Computed values

| formula | case | method | remark | result |
|---|---|---|---|---|
| clean Cu(110) | reaction Ru(tmm)(CO)3 → Ru(CO)3* + tmm* (Ru(tmm)(CO)3 = tricarbonyl(trimethylenemethane)ruthenium), 1.08 nm² supercell | rev-vdW-DF2//r2SCAN+rVV10 | r2SCAN+rVV10 missed its lab check on barriers; a higher saddle may lie on the way; crowded by its periodic images | energy of the transition state with respect to the separated reactants -1.75 eV |
| a-HfO2 slab with 6.7 surface OH per nm² | reaction [C6H6N]* + HfCpCl3 → Cl* + [C6H6N]Hf(C5H5)Cl2 (HfCpCl3 = trichloro(cyclopentadienyl)hafnium) at a full inhibitor layer of aniline (bound by aniline + OH* → C6H6N* + H2O; 4.2 per nm²), less one molecule per cell,, 1.19 nm² supercell | r2SCAN+rVV10 | not checked against measurements; from a constrained structure, not a true saddle; one patch of a glass that a learned potential made | energy of the transition state with respect to the separated reactants 0.13 eV; activation barrier from the adsorbed state 0.91 eV |
| clean W(110) | reaction Hf(NMe2)4 → C8H23HfN4* + H* (by C-H scission; Hf(NMe2)4 = tetrakis(dimethylamido)hafnium) at a full inhibitor layer of (dimethylamino)dimethyl(octyl)silane (bound by SiMe2(nOct)(NMe2) → SiC11H26N* + CH3*; 1.3 per nm²), 1.48 nm² supercell | r2SCAN+rVV10 | not checked against measurements | energy of the transition state with respect to the separated reactants 0.25 eV; activation barrier from the adsorbed state 1.00 eV; ΔETS = ETS(with inhibitor) − ETS(without inhibitor), best site on each surface 3.86 eV; adsorbed-product state energy with respect to the isolated reactants -0.63 eV |
| clean (100) surface of TiN | reaction C4H4N* + H2 → pyrrole + H* at a full inhibitor layer of pyrrole (bound by pyrrole → C4H4N* + ½ H2; 3.9 per nm²), 1.78 nm² supercell | rev-vdW-DF2//r2SCAN+rVV10 | r2SCAN+rVV10 missed its lab check on layers' densities and losses; a lower path may exist | energy of the transition state with respect to the separated reactants 0.79 eV |
| clean Ru(0001) | reaction Ru(acac)3 → C15H20O6Ru* + H* (by C-H scission; Ru(acac)3 = tris(acetylacetonato)ruthenium), 1.57 nm² supercell | r2SCAN+rVV10 | this method missed its lab check on barriers | energy of the transition state with respect to the separated reactants -3.62 eV |
| amorphous Al2O3 slab terminated by 7.2 F per nm² | reaction [C6H6N]H* + Ru(EtCp)2 → [C6H6N]Ru(EtCp)* + EtCpH (Ru(EtCp)2 = bis(ethylcyclopentadienyl)ruthenium) at a full inhibitor layer of aniline (bound by aniline → aniline*; 0.9 per nm²), 1.11 nm² supercell | optB88-vdW//r2SCAN+rVV10 | not checked against measurements; an unconfirmed saddle; one patch of a glass that a learned potential made; the slab has a lower form | energy of the transition state with respect to the separated reactants 0.75 eV; activation barrier from the adsorbed state 1.88 eV |
| NH2/NH-terminated amorphous Si3N4 (4.3 NH2/nm², 4.3 NH/nm²) | reaction Si(NCO)4 → SiC4N4O4* (in which the surface's Si-N bond parts), 1.16 nm² supercell | HSE06-D3(BJ)//r2SCAN+rVV10 | r2SCAN+rVV10 missed its lab check on barriers; its edge-sharing tetrahedra may be unusually reactive; one patch of a glass that a learned potential made; the reference surface relaxed to a lower form; the slab has a lower form; the surface rearranged as it relaxed | energy of the transition state with respect to the separated reactants -0.34 eV |
| a-MoO3 surface (4.1 OH nm⁻²) representing the native oxide of molybdenum | reaction [C2H3O2]* + MoCl5 → Cl* + [C2H3O2]MoCl4* at a full inhibitor layer of acetic acid (bound by AcOH + OH* → C2H3O2* + H2O; 4.1 per nm²), 1.46 nm² supercell | rev-vdW-DF2//r2SCAN+rVV10 | not checked against measurements; a structure isn't fully relaxed; from a constrained structure, not a true saddle; one patch of a glass that a learned potential made; the reference layer relaxed to a lower form | energy of the transition state with respect to the separated reactants 0.20 eV; activation barrier from the adsorbed state 1.17 eV |
| a-SiO2 slab with 4.1 surface OH per nm² | reaction O-H* + AlHMe2 → O-AlHMe* + CH4 (AlHMe2 = hydridodimethylaluminium) at a full inhibitor layer of (dimethylamino)trimethylsilane (bound by SiMe3(NMe2) + H* → SiC3H9* + C2H7N; 2.8 per nm²), less one molecule per cell,, 1.45 nm² supercell | rev-vdW-DF2//r2SCAN+rVV10 | not checked against measurements; one patch of a glass that a learned potential made; the slab has a lower form | energy of the transition state with respect to the separated reactants -0.16 eV; activation barrier from the adsorbed state 0.66 eV; ΔETS = ETS(with inhibitor) − ETS(without inhibitor), best site on each surface 0.70 eV; adsorbed-product state energy with respect to the isolated reactants -2.44 eV; reaction energy from the separated reactants to the separated products -2.26 eV |
| Mo(C6H6)2-treated amorphous TiO2 (4.1 OH/nm², Mo(C6H6) adsorbed, C6H6 released) | reaction Mo(C6H6)* + H2 → MoH(C6H6)* + H* (with that H on an atom that held the fragment), 1.46 nm² supercell | r2SCAN+rVV10 | not checked against measurements; a lower path may exist; one patch of a glass that a learned potential made; the precursor's own reaction is doubtful; the reference surface relaxed to a lower form | energy of the transition state with respect to the separated reactants 1.09 eV |
| hydroxylated rutile SnO2(110), with 4.7 terminal OH and 4.7 bridging OH per nm² | reaction O-H* + HfCl4 → O-HfCl3* + HCl at a full inhibitor layer of (dimethylamino)trimethylsilane (bound by SiMe3(NMe2) + H* → SiC3H9* + C2H7N; 2.3 per nm²), less one molecule per cell,, 1.29 nm² supercell | optB88-vdW//r2SCAN+rVV10 | not checked against measurements; an unconfirmed saddle; sensitive to the slab's thickness | energy of the transition state with respect to the separated reactants -0.95 eV; activation barrier from the adsorbed state 0.74 eV; ΔETS = ETS(with inhibitor) − ETS(without inhibitor), best site on each surface -0.07 eV |
| pristine cubic TaN(100), distorted | reaction [C2H3O2]* + MoO2Cl2 → Cl* + [C2H3O2]MoO2Cl* at a full inhibitor layer of acetic acid (bound by AcOH → C2H3O2* + ½ H2; 5.2 per nm²), 1.54 nm² supercell | r2SCAN+rVV10 | not checked against measurements; an unconfirmed saddle; the ideal slab's distortion is peculiar to this cell | energy of the transition state with respect to the separated reactants -0.10 eV |
| clean Mo(110) | reaction MoCl5 → MoCl4* + Cl* at a full inhibitor layer of phenylphosphonic acid (bound by PhPO3H2 → PC6H6O3* + ½ H2; 2.0 per nm²), 1.54 nm² supercell | rev-vdW-DF2//r2SCAN+rVV10 | not checked against measurements; from a constrained structure, not a true saddle; the inhibitors move aside, over an unknown barrier | energy of the transition state with respect to the separated reactants -0.95 eV |